DFT results

## molybdenum (Im-3m), pair of substitutional tungsten (replacing molybdenum) and interstitial oxygen atoms, 108-site supercell, pair distance 1.94 Å, no shared host neighbors, O coordinated to 4 Mo
r2SCAN results
remark: not checked against measurements
binding energy Eb (positive values indicate an attractive interaction): -0.185 eV